* RuO2 in P42/mnm, -3% biaxial strain in the (001) plane: DFT-PBE density of states N(E) averaged over approximately E_F ± 0.2 eV 0.519 states/eV per atom, elastic strain energy 25.43 meV per atom, half-trace of the in-plane stress tensor (compression negative) -13.43 GPa
* merenskyite (palladium ditelluride), -3% [11-20] uniaxial strain: DFT-PBEsol average strain perpendicular to the loading direction 1.148 %
* Ti2CGe MAX phase in P63/mmc, +2% biaxial strain in the (0001) plane: DFT-PBEsol bulk resistivity at room temperature 18 μΩ-cm; vs lab value: unstrained Ti2CGe (211 MAX phase, P63/mmc): resistivity = 30 μΩ cm (300 K)
* LiZnGe in P6_3mc: DFT (LDA) ΔE_f -0.2 eV atom⁻¹
* BaAlSi in P-6m2, on the lattice of BaAlGe: PBE+D3(BJ) elastic Debye temperature θ_D 337.8 K
* Cu in Fm-3m, +1.6% biaxial strain in the (001) plane, other dimensions held: DFT-PBEsol density of states N(E) averaged over approximately E_F ± 0.2 eV 0.304 states/eV per atom, Fermi-surface average of v_F 10.78 10⁵ m/s, Drude ħω_p (rms average over x, y and z) 8.964 eV, basal-plane Drude plasma energy ħω_p 8.972 eV, c-axis Drude plasma frequency 8.948 eV, bulk resistivity × MFP, directional mean 6.657 10⁻¹⁶ Ω m²; vs lab value: unstrained Cu (Fm-3m): plasma energy = 9 eV (approximate, Drude plasma energy), plasma energy = 9.3 eV (bulk, Drude parameter), plasma energy = 8.88 eV (Drude fit to measured dielectric function)
* WVC2 in P-3m1: DFT-PBEsol elastic stiffness coefficient c13 258.5 GPa, elastic stiffness coefficient c33 695.6 GPa, elastic stiffness coefficient c44 268.4 GPa, Drude ħω_p (rms average over x, y and z) 5.029 eV, basal-plane Drude plasma energy ħω_p 5.047 eV, c-axis Drude plasma frequency 4.991 eV
* Li2CaGeO4 (lithium calcium germanate) in I-42m: DFT-PBEsol shear modulus (VRH average) 47.30 GPa, VRH Young's modulus 120.5 GPa, elastic stiffness coefficient c11 217.2 GPa, elastic stiffness coefficient c12 50.97 GPa, elastic stiffness coefficient c13 64.92 GPa
* NiCuAl in P3m1: DFT-r2SCAN volume 12 Å³/atom
* Hf2Pd in I4/mmm: DFT-PBEsol (remark: without LO-TO splitting) maximum zone-center phonon frequency (no LO-TO splitting) 173 1/cm
* α-diplatinum silicide, pressure: 7.5 GPa: DFT-PBEsol B_0 268 GPa
* Zr2Mo2CN in I-4m2: DFT-r2SCAN (remark: doubtful) basal-plane Drude plasma energy ħω_p 3.390 eV
* ZnOsO4 in P2/c: DFT-r2SCAN volume 11 Å³/atom
* rock-salt potassium bromide in Fm-3m: PBE+SOC average electron effective mass 0.38 m_0; vs lab value: electron mass = 0.7 m_e (polaron mass, cyclotron resonance)
* RbF in Fm-3m, on the lattice of CsF: DFT-PBEsol Poisson's ratio ν_H in the Hill approximation 0.177, longitudinal wave speed c_L in a polycrystal 2.557 km s⁻¹, aggregate shear-wave velocity V_S 1.602 km s⁻¹, elastic Debye temperature θ_D 176.4 K; vs lab value: unstrained RbF (rock salt, Fm-3m): Poisson's ratio = 0.303 (single crystal, 300 K, Hill average from single-crystal constants, ultrasonic pulse), longitudinal speed of sound = 3.42 km/s (polycrystal), transverse speed of sound = 1.82 km/s (polycrystal), Debye temperature = 215.1 K (single crystal, 295 K, from elastic constants, Hill average of room-temperature elastic constants, ultrasonic pulse)
* NbMo3N4 in P-6m2: DFT-PBE density of states N(E) averaged over approximately E_F ± 0.2 eV 0.341 states/eV per atom